Relaxed structures from a DFT study of Cl substituting for Si at the coincidence interface of Si-terminated NiSi2(111) with Si-terminated 3C-SiC(111)

They can include metastable forms and reference structures, such as a clean host or a free molecule. Learned potentials proposed many of the starting structures, and made any amorphous part.

A slab (C52ClNi36Si123), relaxed in r2SCAN with the first 53 atoms held:
212
Lattice="11.424 0 0 -5.712 9.8935 0 0 0 33.66" pbc="T T F"
Si -5.708 9.89 13.763
Si 3.042 0.821 14.028
Si 6.178 1.5 14.024
Si 9.194 2.215 14.028
Si 0.776 2.957 14.002
Si 3.931 3.791 14.024
Si 7.038 4.592 14.024
Si 4.911 6.846 14.028
Si -3.531 7.741 14.002
Si 2.766 9.078 14.002
Si -1.379 5.365 14.056
Si 1.758 6.009 14.056
Si -0.368 8.403 14.056
C 9.785 0.465 14.499
C 1.231 1.185 14.499
C 6.131 8.232 14.499
C -1.005 3.548 14.603
C 2.133 4.172 14.607
C -3.157 5.958 14.607
C 0.004 6.592 14.64
C 3.144 7.24 14.603
C -2.128 8.987 14.603
C 1.035 9.646 14.607
C 4.431 2.074 14.676
C 7.415 2.792 14.676
C 5.301 5.017 14.676
Si 5.716 3.294 16.214
Si -5.708 9.89 16.165
Si -1.512 3.404 16.433
Si 1.989 3.573 16.428
Si -3.604 6.382 16.428
Si 3.522 6.873 16.433
Si -1.999 9.499 16.433
Si 1.626 9.821 16.428
Si 0.004 6.592 16.542
Ni 3.898 2.085 16.847
Ni 7.672 2.324 16.847
Ni 5.577 5.473 16.847
Ni 0.246 2.234 17.307
Ni -3.891 8.561 17.307
Ni 3.656 8.981 17.307
Ni -1.802 5.4 17.468
Ni 1.938 5.625 17.468
Ni -0.126 8.751 17.468
Si 2.005 0.93 17.752
Si 5.745 1.109 17.826
Si 9.618 1.262 17.752
Si 3.809 4.361 17.826
Si 7.593 4.412 17.826
Si 5.524 7.69 17.752
Si 0.129 4.414 18.026
Si -1.945 7.572 18.026
Si 1.827 7.79 18.026
Cl -3.49 7.581 4.433
Si 3.082 0.754 6.509
Si 6.156 1.519 6.526
Si 9.228 2.282 6.509
Si 0.882 3.054 6.503
Si 3.957 3.8 6.521
Si 7.039 4.56 6.525
Si -1.314 5.33 6.507
Si 1.754 6.083 6.506
Si 4.835 6.839 6.505
Si -3.506 7.601 6.505
Si -0.43 8.364 6.509
Si 2.634 9.124 6.504
Si -5.704 9.891 6.498
C 9.667 0.497 7.076
C 1.321 1.275 7.076
C 4.394 2.022 7.107
C 7.474 2.784 7.112
C -0.88 3.554 7.085
C 2.199 4.315 7.102
C 5.28 5.068 7.103
C -3.071 5.845 7.102
C 0.001 6.591 7.1
C 3.074 7.346 7.084
C 6.173 8.107 7.074
C -2.198 8.861 7.084
C 0.879 9.632 7.104
Si 9.664 0.496 8.978
Si 1.319 1.275 8.978
Si 4.393 2.026 9.011
Si 7.473 2.783 9.013
Si -0.882 3.556 8.986
Si 2.194 4.315 9.006
Si 5.281 5.071 9.009
Si -3.064 5.834 9.007
Si 0.002 6.592 9.005
Si 3.075 7.341 8.985
Si 6.163 8.113 8.978
Si -2.183 8.876 8.987
Si 0.882 9.627 9.007
C 4.838 0.247 9.613
C 7.911 0.999 9.61
C -0.452 1.782 9.563
C 2.631 2.542 9.609
C 5.715 3.293 9.623
C 8.791 4.06 9.613
C 0.433 4.819 9.616
C 3.518 5.575 9.614
C 6.606 6.342 9.61
C -1.746 7.107 9.618
C 1.325 7.849 9.616
C 4.398 8.601 9.56
C -3.934 9.393 9.564
Si -0.465 1.776 11.446
Si 4.41 8.594 11.445
Si -3.933 9.407 11.447
Si 4.837 0.254 11.516
Si 7.915 0.986 11.508
Si 2.618 2.545 11.508
Si 5.715 3.294 11.521
Si 8.787 4.054 11.516
Si 0.421 4.815 11.52
Si 3.523 5.574 11.516
Si 6.615 6.352 11.508
Si -1.744 7.12 11.521
Si 1.335 7.841 11.52
C -5.708 9.89 11.932
C 3.082 0.79 12.111
C 6.154 1.511 12.127
C 9.201 2.266 12.111
C 0.831 3.031 12.1
C 3.953 3.806 12.128
C 7.04 4.565 12.128
C -1.336 5.34 12.145
C 1.758 6.057 12.145
C 4.864 6.827 12.111
C -3.494 7.656 12.1
C -0.41 8.379 12.145
C 2.675 9.089 12.099
Si 3.836 2.171 19.27
Si 7.633 2.231 19.261
Si 5.683 5.488 19.272
Si 0.056 2.208 19.525
Si -3.816 8.747 19.528
Si 3.785 8.828 19.524
Si -1.872 5.473 19.665
Si 1.92 5.53 19.667
Si -0.028 8.784 19.665
Ni 1.983 1.082 20.194
Ni 5.749 1.164 20.187
Ni 9.502 1.175 20.175
Ni 3.852 4.339 20.197
Ni 7.552 4.386 20.186
Ni 5.662 7.638 20.194
Ni 0.035 4.371 20.398
Ni -1.934 7.68 20.402
Ni 1.918 7.735 20.397
Si 0.001 0.002 20.914
Si 3.847 0.019 21.033
Si 7.631 0.063 21.026
Si 1.955 3.26 21.042
Si 9.493 3.315 21.028
Si 3.811 6.557 21.043
Si 7.564 6.569 21.028
Si 5.717 3.298 21.065
Si 0.007 6.595 21.106
Si 9.506 1.13 22.526
Si 5.706 7.663 22.549
Si 1.948 1.102 22.55
Si 5.727 1.139 22.554
Si 3.843 4.369 22.574
Si 7.583 4.389 22.552
Si 0.014 4.392 22.68
Si -1.907 7.694 22.686
Si 1.912 7.709 22.68
Ni -0.001 0.005 23.23
Ni 3.842 0.027 23.345
Ni 7.621 0.039 23.349
Ni 9.495 3.309 23.345
Ni 7.592 6.571 23.344
Ni 1.938 3.285 23.369
Ni 5.72 3.298 23.419
Ni 0.012 6.595 23.402
Ni 3.818 6.568 23.364
Si -0.003 2.193 24.1
Si -3.795 8.793 24.091
Si 3.817 8.801 24.099
Si 3.822 2.18 24.212
Si 7.62 2.209 24.188
Si -1.915 5.518 24.165
Si 1.902 5.491 24.186
Si 5.726 5.5 24.21
Si -0.001 8.801 24.166
Si 11.414 0.012 25.639
Si 7.627 0.028 25.717
Si 1.931 3.298 25.738
Si 9.507 3.291 25.715
Si 3.819 6.576 25.736
Si 5.716 3.302 25.773
Si -3.775 6.607 25.786
Si -0.034 6.621 25.824
Si -1.887 9.864 25.789
Ni -3.868 8.835 26.308
Ni 0.004 2.197 26.376
Ni -1.904 5.435 26.389
Ni 1.927 5.484 26.442
Ni 0.067 8.835 26.392
Ni 3.818 8.795 26.375
Ni 3.815 2.216 26.478
Ni 7.621 2.204 26.478
Ni 5.701 5.49 26.475
Si 1.91 1.067 27.107
Si 9.538 1.093 27.089
Si -0.009 4.408 27.116
Si 1.897 7.698 27.118
Si 5.745 7.712 27.104
Si 5.704 1.079 27.17
Si 3.811 4.399 27.166
Si 7.633 4.427 27.171

A slab (C52ClNi36Si123, net moment 1 μB), relaxed in r2SCAN with the first 53 atoms held:
212
Lattice="11.424 0 0 -5.712 9.8935 0 0 0 33.66" pbc="T T F"
Si -5.708 9.89 13.763
Si 3.042 0.821 14.028
Si 6.178 1.5 14.024
Si 9.194 2.215 14.028
Si 0.776 2.957 14.002
Si 3.931 3.791 14.024
Si 7.038 4.592 14.024
Si 4.911 6.846 14.028
Si -3.531 7.741 14.002
Si 2.766 9.078 14.002
Si -1.379 5.365 14.056
Si 1.758 6.009 14.056
Si -0.368 8.403 14.056
C 9.785 0.465 14.499
C 1.231 1.185 14.499
C 6.131 8.232 14.499
C -1.005 3.548 14.603
C 2.133 4.172 14.607
C -3.157 5.958 14.607
C 0.004 6.592 14.64
C 3.144 7.24 14.603
C -2.128 8.987 14.603
C 1.035 9.646 14.607
C 4.431 2.074 14.676
C 7.415 2.792 14.676
C 5.301 5.017 14.676
Si 5.716 3.294 16.214
Si -5.708 9.89 16.165
Si -1.512 3.404 16.433
Si 1.989 3.573 16.428
Si -3.604 6.382 16.428
Si 3.522 6.873 16.433
Si -1.999 9.499 16.433
Si 1.626 9.821 16.428
Si 0.004 6.592 16.542
Ni 3.898 2.085 16.847
Ni 7.672 2.324 16.847
Ni 5.577 5.473 16.847
Ni 0.246 2.234 17.307
Ni -3.891 8.561 17.307
Ni 3.656 8.981 17.307
Ni -1.802 5.4 17.468
Ni 1.938 5.625 17.468
Ni -0.126 8.751 17.468
Si 2.005 0.93 17.752
Si 5.745 1.109 17.826
Si 9.618 1.262 17.752
Si 3.809 4.361 17.826
Si 7.593 4.412 17.826
Si 5.524 7.69 17.752
Si 0.129 4.414 18.026
Si -1.945 7.572 18.026
Si 1.827 7.79 18.026
Si 0.005 0.001 6.5
Si 3.084 0.756 6.509
Si 6.156 1.518 6.527
Si 9.226 2.284 6.51
Si 0.883 3.054 6.504
Si 3.957 3.802 6.524
Si 7.038 4.559 6.528
Si -1.316 5.332 6.508
Si 1.752 6.083 6.508
Si 4.836 6.839 6.506
Si -3.506 7.598 6.504
Si -0.429 8.365 6.508
Si 2.635 9.125 6.504
C 9.665 0.501 7.077
C 1.322 1.275 7.076
C 4.395 2.024 7.108
C 7.472 2.783 7.112
C -0.879 3.555 7.082
C 2.199 4.316 7.104
C 5.28 5.068 7.107
C -3.07 5.829 7.105
C 0.001 6.592 7.103
C 3.074 7.345 7.082
C 6.158 8.115 7.073
C -2.188 8.87 7.081
C 0.881 9.632 7.103
Si 9.664 0.496 8.979
Si 1.319 1.276 8.977
Si 4.394 2.026 9.012
Si 7.473 2.783 9.015
Si -0.883 3.556 8.985
Si 2.194 4.315 9.007
Si 5.28 5.071 9.011
Si -3.066 5.834 9.008
Si 0.003 6.592 9.006
Si 3.075 7.341 8.985
Si 6.163 8.114 8.976
Si -2.183 8.875 8.985
Si 0.882 9.627 9.007
C 4.839 0.248 9.614
C 7.911 0.999 9.61
C -0.452 1.783 9.562
C 2.631 2.542 9.609
C 5.715 3.294 9.624
C 8.791 4.058 9.616
C 0.432 4.819 9.616
C 3.518 5.576 9.615
C 6.605 6.344 9.608
C -1.747 7.107 9.616
C 1.324 7.849 9.616
C 4.396 8.602 9.562
C -3.934 9.393 9.561
Si -0.465 1.776 11.446
Si 4.409 8.594 11.446
Si -3.933 9.407 11.445
Si 4.837 0.254 11.516
Si 7.914 0.986 11.508
Si 2.618 2.545 11.508
Si 5.716 3.294 11.522
Si 8.787 4.054 11.517
Si 0.421 4.815 11.52
Si 3.523 5.575 11.517
Si 6.615 6.353 11.507
Si -1.744 7.12 11.52
Si 1.334 7.841 11.52
C -5.708 9.89 11.932
C 3.082 0.79 12.111
C 6.154 1.512 12.128
C 9.201 2.266 12.111
C 0.831 3.031 12.1
C 3.953 3.806 12.129
C 7.04 4.565 12.128
C -1.336 5.341 12.145
C 1.758 6.057 12.145
C 4.864 6.827 12.111
C -3.494 7.657 12.099
C -0.41 8.378 12.145
C 2.674 9.089 12.1
Si 3.839 2.167 19.27
Si 7.636 2.23 19.268
Si 5.682 5.486 19.261
Si 0.055 2.198 19.526
Si -3.817 8.738 19.527
Si 3.783 8.824 19.526
Si -1.877 5.462 19.666
Si 1.919 5.524 19.665
Si -0.026 8.776 19.666
Ni 1.988 1.072 20.192
Ni 5.753 1.159 20.184
Ni 9.503 1.166 20.191
Ni 3.856 4.336 20.184
Ni 7.54 4.392 20.201
Ni 5.662 7.626 20.193
Ni 0.038 4.364 20.39
Ni -1.934 7.666 20.398
Ni 1.916 7.726 20.4
Si -5.706 9.882 20.913
Si 3.853 0.009 21.022
Si 7.631 0.052 21.034
Si 1.962 3.254 21.024
Si 9.487 3.314 21.022
Si 3.812 6.55 21.042
Si 7.563 6.575 21.05
Si 5.707 3.289 21.07
Si 0.007 6.585 21.11
Si 1.954 1.088 22.545
Si 5.738 1.13 22.55
Si 9.51 1.121 22.541
Si 5.705 7.655 22.549
Si 3.841 4.359 22.551
Si 7.561 4.39 22.571
Si 0.014 4.376 22.669
Si -1.908 7.679 22.68
Si 1.925 7.694 22.684
Ni 5.718 9.877 23.22
Ni 3.865 0.004 23.322
Ni 1.946 3.28 23.338
Ni 9.482 3.311 23.331
Ni 7.63 0.024 23.37
Ni 5.687 3.274 23.442
Ni 0.015 6.578 23.418
Ni 3.822 6.552 23.369
Ni 7.595 6.598 23.397
Si 0.006 2.179 24.062
Si 3.84 8.792 24.114
Si 3.782 2.163 24.244
Si 7.609 2.203 24.179
Si -1.92 5.495 24.16
Si 1.92 5.452 24.182
Si 5.712 5.478 24.191
Si -3.799 8.838 24.153
Si 0.026 8.792 24.167
Si 0.01 0.014 25.662
Si 7.626 0.007 25.739
Si 1.906 3.267 25.739
Si 9.467 3.314 25.699
Si 3.819 6.568 25.738
Si -1.821 9.859 25.663
Si 5.666 3.26 25.805
Si -3.817 6.621 25.772
Si 0.011 6.576 25.772
Ni -0.069 2.226 26.267
Ni -1.914 5.498 26.431
Ni 1.916 5.488 26.447
Ni -3.767 8.849 26.43
Ni 0.036 8.774 26.448
Ni 3.815 8.778 26.373
Ni 3.777 2.116 26.542
Ni 7.603 2.193 26.459
Ni 5.711 5.48 26.463
Si 9.559 1.101 27.097
Si -0.002 4.342 27.112
Si 7.621 4.387 27.147
Si 1.939 7.681 27.125
Si 5.718 7.716 27.13
Si 5.745 1.066 27.2
Si 3.791 4.368 27.187
Si -1.883 7.684 27.155
Cl 2.386 0.786 28.037

A slab (C52ClNi36Si123, net moment 1 μB), relaxed in r2SCAN with the first 53 atoms held:
212
Lattice="11.424 0 0 -5.712 9.8935 0 0 0 33.66" pbc="T T F"
Si -5.708 9.89 13.763
Si 3.042 0.821 14.028
Si 6.178 1.5 14.024
Si 9.194 2.215 14.028
Si 0.776 2.957 14.002
Si 3.931 3.791 14.024
Si 7.038 4.592 14.024
Si 4.911 6.846 14.028
Si -3.531 7.741 14.002
Si 2.766 9.078 14.002
Si -1.379 5.365 14.056
Si 1.758 6.009 14.056
Si -0.368 8.403 14.056
C 9.785 0.465 14.499
C 1.231 1.185 14.499
C 6.131 8.232 14.499
C -1.005 3.548 14.603
C 2.133 4.172 14.607
C -3.157 5.958 14.607
C 0.004 6.592 14.64
C 3.144 7.24 14.603
C -2.128 8.987 14.603
C 1.035 9.646 14.607
C 4.431 2.074 14.676
C 7.415 2.792 14.676
C 5.301 5.017 14.676
Si 5.716 3.294 16.214
Si -5.708 9.89 16.165
Si -1.512 3.404 16.433
Si 1.989 3.573 16.428
Si -3.604 6.382 16.428
Si 3.522 6.873 16.433
Si -1.999 9.499 16.433
Si 1.626 9.821 16.428
Si 0.004 6.592 16.542
Ni 3.898 2.085 16.847
Ni 7.672 2.324 16.847
Ni 5.577 5.473 16.847
Ni 0.246 2.234 17.307
Ni -3.891 8.561 17.307
Ni 3.656 8.981 17.307
Ni -1.802 5.4 17.468
Ni 1.938 5.625 17.468
Ni -0.126 8.751 17.468
Si 2.005 0.93 17.752
Si 5.745 1.109 17.826
Si 9.618 1.262 17.752
Si 3.809 4.361 17.826
Si 7.593 4.412 17.826
Si 5.524 7.69 17.752
Si 0.129 4.414 18.026
Si -1.945 7.572 18.026
Si 1.827 7.79 18.026
Si 0.005 0.001 6.5
Si 3.084 0.756 6.508
Si 6.155 1.518 6.527
Si 9.226 2.284 6.51
Si 0.883 3.054 6.504
Si 3.957 3.802 6.524
Si 7.038 4.558 6.528
Si -1.316 5.332 6.508
Si 1.752 6.083 6.508
Si 4.836 6.839 6.506
Si -3.506 7.598 6.504
Si -0.429 8.365 6.508
Si 2.635 9.125 6.504
C 9.665 0.5 7.077
C 1.322 1.275 7.076
C 4.395 2.024 7.107
C 7.472 2.783 7.112
C -0.879 3.555 7.082
C 2.199 4.315 7.103
C 5.28 5.068 7.107
C -3.071 5.829 7.105
C 0.001 6.592 7.102
C 3.073 7.345 7.082
C 6.158 8.115 7.073
C -2.188 8.87 7.081
C 0.881 9.631 7.103
Si 9.664 0.496 8.979
Si 1.319 1.276 8.977
Si 4.394 2.026 9.012
Si 7.473 2.783 9.015
Si -0.883 3.556 8.985
Si 2.194 4.315 9.007
Si 5.28 5.071 9.011
Si -3.066 5.834 9.008
Si 0.003 6.591 9.006
Si 3.075 7.341 8.985
Si 6.163 8.114 8.976
Si -2.184 8.875 8.985
Si 0.882 9.627 9.007
C 4.839 0.248 9.614
C 7.911 0.999 9.61
C -0.452 1.783 9.562
C 2.631 2.542 9.609
C 5.715 3.294 9.624
C 8.791 4.058 9.616
C 0.432 4.819 9.616
C 3.518 5.576 9.615
C 6.605 6.344 9.609
C -1.747 7.106 9.617
C 1.325 7.849 9.616
C 4.396 8.602 9.562
C -3.934 9.392 9.561
Si -0.465 1.776 11.446
Si 4.409 8.594 11.446
Si -3.933 9.406 11.445
Si 4.837 0.254 11.516
Si 7.914 0.986 11.508
Si 2.618 2.545 11.508
Si 5.715 3.294 11.522
Si 8.787 4.053 11.517
Si 0.421 4.815 11.52
Si 3.523 5.575 11.517
Si 6.615 6.352 11.507
Si -1.744 7.12 11.52
Si 1.334 7.841 11.52
C -5.708 9.89 11.932
C 3.082 0.79 12.111
C 6.154 1.511 12.128
C 9.202 2.265 12.112
C 0.831 3.031 12.1
C 3.953 3.806 12.129
C 7.04 4.565 12.128
C -1.337 5.341 12.145
C 1.758 6.057 12.145
C 4.864 6.827 12.111
C -3.494 7.657 12.099
C -0.41 8.378 12.145
C 2.674 9.089 12.1
Si 3.833 2.173 19.267
Si 7.635 2.232 19.268
Si 5.683 5.49 19.27
Si 0.054 2.203 19.524
Si -3.818 8.748 19.527
Si 3.783 8.832 19.527
Si -1.866 5.467 19.666
Si 1.91 5.529 19.666
Si -0.029 8.786 19.664
Ni 1.981 1.083 20.193
Ni 5.744 1.165 20.184
Ni 9.505 1.177 20.191
Ni 3.845 4.345 20.185
Ni 7.558 4.394 20.185
Ni 5.662 7.64 20.201
Ni 0.035 4.357 20.414
Ni -1.936 7.678 20.392
Ni 1.912 7.735 20.392
Si 0.003 0.003 20.926
Si 3.841 0.019 21.025
Si 7.629 0.065 21.022
Si 5.714 3.306 21.039
Si 3.806 6.561 21.039
Si 7.565 6.574 21.035
Si 1.962 3.257 21.05
Si 9.485 3.315 21.053
Si 0.003 6.59 21.097
Si 1.945 1.103 22.546
Si 5.727 1.148 22.546
Si 9.506 1.129 22.546
Si 3.837 4.379 22.548
Si 7.589 4.396 22.548
Si 5.704 7.673 22.558
Si 0.014 4.363 22.694
Si -1.906 7.695 22.67
Si 1.912 7.709 22.67
Ni 0.005 0.006 23.253
Ni 3.834 0.025 23.333
Ni 7.621 0.038 23.338
Ni 1.967 3.271 23.4
Ni 5.717 3.321 23.368
Ni 9.469 3.296 23.395
Ni 0.007 6.584 23.388
Ni 3.811 6.574 23.368
Ni 7.602 6.586 23.371
Si 0.002 2.193 24.107
Si -3.793 8.815 24.111
Si 0.013 8.816 24.131
Si 3.804 8.811 24.112
Si 3.864 2.179 24.243
Si 7.573 2.189 24.243
Si -1.915 5.494 24.161
Si 1.913 5.477 24.163
Si 5.71 5.502 24.19
Si 0.003 0.002 25.664
Si 3.843 0.003 25.733
Si 7.593 0.008 25.736
Si 5.716 3.381 25.691
Si 0.004 6.555 25.736
Si 3.809 6.589 25.74
Si 7.615 6.592 25.74
Si 1.973 3.267 25.777
Si 9.46 3.274 25.777
Ni 0.007 8.725 26.344
Ni 0.002 2.192 26.367
Ni -1.914 5.482 26.432
Ni 1.917 5.475 26.434
Ni -3.818 8.8 26.368
Ni 3.827 8.796 26.368
Ni 3.897 2.199 26.54
Ni 7.537 2.204 26.54
Ni 5.714 5.531 26.482
Si 1.918 1.082 27.131
Si 9.511 1.082 27.131
Si 0 4.382 27.097
Si -1.889 7.717 27.118
Si 1.898 7.713 27.116
Si 5.716 7.731 27.113
Si 3.817 4.428 27.203
Si 7.612 4.432 27.203
Cl 5.71 1.676 28.091

A slab (C52ClNi36Si123, net moment 1 μB), relaxed in r2SCAN with the first 53 atoms held:
212
Lattice="11.424 0 0 -5.712 9.8935 0 0 0 33.66" pbc="T T F"
Si -5.708 9.89 13.763
Si 3.042 0.821 14.028
Si 6.178 1.5 14.024
Si 9.194 2.215 14.028
Si 0.776 2.957 14.002
Si 3.931 3.791 14.024
Si 7.038 4.592 14.024
Si 4.911 6.846 14.028
Si -3.531 7.741 14.002
Si 2.766 9.078 14.002
Si -1.379 5.365 14.056
Si 1.758 6.009 14.056
Si -0.368 8.403 14.056
C 9.785 0.465 14.499
C 1.231 1.185 14.499
C 6.131 8.232 14.499
C -1.005 3.548 14.603
C 2.133 4.172 14.607
C -3.157 5.958 14.607
C 0.004 6.592 14.64
C 3.144 7.24 14.603
C -2.128 8.987 14.603
C 1.035 9.646 14.607
C 4.431 2.074 14.676
C 7.415 2.792 14.676
C 5.301 5.017 14.676
Si 5.716 3.294 16.214
Si -5.708 9.89 16.165
Si -1.512 3.404 16.433
Si 1.989 3.573 16.428
Si -3.604 6.382 16.428
Si 3.522 6.873 16.433
Si -1.999 9.499 16.433
Si 1.626 9.821 16.428
Si 0.004 6.592 16.542
Ni 3.898 2.085 16.847
Ni 7.672 2.324 16.847
Ni 5.577 5.473 16.847
Ni 0.246 2.234 17.307
Ni -3.891 8.561 17.307
Ni 3.656 8.981 17.307
Ni -1.802 5.4 17.468
Ni 1.938 5.625 17.468
Ni -0.126 8.751 17.468
Si 2.005 0.93 17.752
Si 5.745 1.109 17.826
Si 9.618 1.262 17.752
Si 3.809 4.361 17.826
Si 7.593 4.412 17.826
Si 5.524 7.69 17.752
Si 0.129 4.414 18.026
Si -1.945 7.572 18.026
Si 1.827 7.79 18.026
Si 0.005 0.001 6.5
Si 3.084 0.756 6.508
Si 6.156 1.518 6.527
Si 9.226 2.284 6.51
Si 0.883 3.054 6.504
Si 3.957 3.802 6.524
Si 7.038 4.558 6.528
Si -1.316 5.332 6.507
Si 1.752 6.083 6.508
Si 4.836 6.839 6.506
Si -3.506 7.598 6.504
Si -0.429 8.365 6.508
Si 2.635 9.125 6.504
C 9.665 0.501 7.077
C 1.322 1.275 7.076
C 4.395 2.024 7.107
C 7.472 2.783 7.112
C -0.879 3.555 7.082
C 2.199 4.316 7.103
C 5.28 5.068 7.107
C -3.07 5.829 7.105
C 0.001 6.592 7.102
C 3.074 7.345 7.082
C 6.158 8.115 7.073
C -2.188 8.87 7.081
C 0.881 9.632 7.103
Si 9.664 0.496 8.978
Si 1.319 1.276 8.977
Si 4.394 2.026 9.012
Si 7.473 2.783 9.014
Si -0.883 3.556 8.985
Si 2.194 4.315 9.007
Si 5.28 5.071 9.011
Si -3.066 5.834 9.008
Si 0.003 6.591 9.006
Si 3.075 7.341 8.985
Si 6.163 8.114 8.976
Si -2.183 8.875 8.985
Si 0.882 9.627 9.007
C 4.839 0.248 9.614
C 7.911 0.999 9.61
C -0.452 1.783 9.562
C 2.631 2.542 9.609
C 5.715 3.294 9.624
C 8.791 4.058 9.616
C 0.432 4.819 9.616
C 3.518 5.576 9.615
C 6.605 6.344 9.608
C -1.747 7.106 9.616
C 1.325 7.849 9.616
C 4.396 8.602 9.562
C -3.934 9.393 9.561
Si -0.465 1.776 11.446
Si 4.409 8.594 11.446
Si -3.933 9.407 11.445
Si 4.837 0.254 11.516
Si 7.914 0.986 11.508
Si 2.618 2.545 11.508
Si 5.716 3.294 11.522
Si 8.787 4.053 11.517
Si 0.421 4.815 11.52
Si 3.523 5.575 11.517
Si 6.615 6.352 11.507
Si -1.744 7.12 11.52
Si 1.335 7.841 11.52
C -5.708 9.89 11.932
C 3.082 0.79 12.111
C 6.154 1.511 12.128
C 9.202 2.265 12.112
C 0.831 3.031 12.1
C 3.953 3.806 12.129
C 7.04 4.565 12.128
C -1.336 5.341 12.145
C 1.758 6.057 12.145
C 4.864 6.827 12.111
C -3.494 7.657 12.099
C -0.41 8.378 12.145
C 2.675 9.089 12.1
Si 3.835 2.171 19.267
Si 7.638 2.226 19.267
Si 5.68 5.488 19.271
Si 0.055 2.208 19.526
Si -3.825 8.75 19.526
Si 3.781 8.841 19.528
Si -1.877 5.469 19.664
Si 1.915 5.53 19.666
Si -0.031 8.784 19.664
Ni 1.981 1.085 20.193
Ni 5.744 1.162 20.184
Ni 9.514 1.183 20.214
Ni 3.846 4.339 20.192
Ni 7.548 4.382 20.184
Ni 5.653 7.639 20.193
Ni 0.033 4.371 20.396
Ni -1.941 7.679 20.391
Ni 1.911 7.734 20.392
Si -5.7 9.891 20.938
Si 3.84 0.016 21.027
Si 7.631 0.065 21.022
Si 1.95 3.261 21.042
Si 3.802 6.559 21.041
Si 7.556 6.568 21.016
Si 5.71 3.296 21.057
Si 9.491 3.33 21.056
Si -0.001 6.595 21.099
Si 1.946 1.108 22.548
Si 5.729 1.137 22.546
Si 7.575 4.379 22.548
Si 5.691 7.665 22.546
Si 9.526 1.147 22.569
Si 3.834 4.367 22.562
Si 0.012 4.394 22.678
Si -1.922 7.692 22.669
Si 1.911 7.714 22.671
Ni 3.835 0.027 23.335
Ni 7.628 0.045 23.339
Ni 7.572 6.562 23.321
Ni -5.678 9.883 23.278
Ni 1.935 3.291 23.376
Ni 5.707 3.29 23.417
Ni -1.929 3.353 23.397
Ni 0.003 6.598 23.39
Ni 3.802 6.565 23.369
Si -0.001 2.198 24.106
Si 0.006 8.811 24.137
Si 3.824 8.803 24.096
Si 3.813 2.179 24.207
Si 7.621 2.219 24.179
Si 1.891 5.494 24.186
Si 5.697 5.485 24.188
Si -1.92 5.554 24.226
Si -3.767 8.772 24.155
Si 3.842 0 25.737
Si 7.651 0.043 25.701
Si 1.926 3.298 25.743
Si 3.809 6.581 25.742
Si 7.546 6.551 25.662
Si -5.663 9.881 25.699
Si 5.709 3.292 25.77
Si -1.915 3.368 25.776
Si 0.004 6.625 25.768
Ni 0 2.204 26.368
Ni -3.78 8.742 26.425
Ni 0.081 8.845 26.353
Ni 3.834 8.8 26.363
Ni 3.811 2.209 26.48
Ni 7.631 2.219 26.458
Ni 1.918 5.488 26.451
Ni 5.689 5.483 26.479
Ni -1.945 5.576 26.517
Si 1.91 1.08 27.136
Si 9.537 1.095 27.082
Si 0 4.413 27.146
Si 1.903 7.719 27.119
Si 5.7 7.697 27.14
Si 5.723 1.082 27.162
Si 3.798 4.391 27.177
Si 7.585 4.391 27.199
Cl -2.379 7.381 28.058
